First-principles data

According to optB88-vdW//r²SCAN+rVV10, tricarbonyl(trimethylenemethane)ruthenium adsorbed on a full inhibitor layer of (dimethylamino)dimethyl(octyl)silane (bound by SiMe2(nOct)(NMe2) + H* → SiC10H23* + C2H7N; 0.7 per nm²) on methylated amorphous SiO2 (a model of SiOCH), with 2.8 Si-CH3 and 1.4 OH per nm² (1.45 nm² cell) (remark: not checked against measurements; one patch of a glass that a learned potential made; the slab may have a lower form) has a molecular adsorption energy (negative if bound) of -0.73 eV.

At the r²SCAN+rVV10 level, tricarbonyl(cycloheptatriene)molybdenum adsorbed on a full inhibitor layer of ethanol (bound by EtOH + OH* → C2H5O* + H2O; 5.4 per nm²), less one molecule per cell, on a-Al2O3 (7.2 OH/nm²) (in-plane cell area 1.11 nm²) (remark: not checked against measurements; one patch of a glass that a learned potential made; the slab has a lower form) shows a molecular adsorption energy (negative if bound) of -0.96 eV.

According to rev-vdW-DF2//r²SCAN+rVV10, Hf(NO3)4 adsorbed on amorphous Si3N4 with 4.3 NH2 and 4.3 NH per nm² (1.16 nm² cell) (remark: not checked against measurements; one patch of a glass that a learned potential made; the slab has a lower form) has a molecular adsorption energy (negative if bound) of -1.59 eV.

At the r²SCAN+rVV10 level, HfCl4 adsorbed on a full inhibitor layer of pyridine (bound by pyridine → pyridine*; 2.5 per nm²) on clean Ru(0001) surface (in-plane cell area 1.57 nm²) (remark: not checked against measurements; the inhibitors move aside, over an unknown barrier) shows a molecular adsorption energy (negative if bound) of -1.42 eV.

At the rev-vdW-DF2//r²SCAN+rVV10 level, RuO4 adsorbed on a full inhibitor layer of aniline (bound by aniline → C6H6N* + ½ H2; 5.4 per nm²) on clean Cu(111) surface (in-plane cell area 1.48 nm²) (remark: not checked against measurements) shows a molecular adsorption energy (negative if bound) of -0.55 eV.

According to optB88-vdW//r²SCAN+rVV10, tetrakis(dimethylamido)zirconium adsorbed on a full inhibitor layer of acetic acid (bound by AcOH → C2H3O2* + ½ H2; 5.6 per nm²), less one molecule per cell, on clean (100) surface of TiN (in-plane cell area 1.78 nm²) (remark: not checked against measurements; its electronic state is in doubt) has a molecular adsorption energy (negative if bound) of -1.42 eV.

According to rev-vdW-DF2//r²SCAN+rVV10, tetrakis(ethylmethylamido)hafnium adsorbed on a full inhibitor layer of trimethoxy(propyl)silane (bound by Si(nPr)(OMe)3 + H* → SiC5H13O2* + CH4O; 2.5 per nm²), less one molecule per cell, on amorphous HfO2 with 6.7 OH per nm² (1.19 nm² cell) (remark: not checked against measurements; crowded by its periodic images; one patch of a glass that a learned potential made) has a molecular adsorption energy (negative if bound) of -0.88 eV.

At the r²SCAN+rVV10 level, hexanethiol adsorbed on clean Mo(110) surface (in-plane cell area 1.12 nm²) shows a molecular adsorption energy (negative if bound) of -2.26 eV.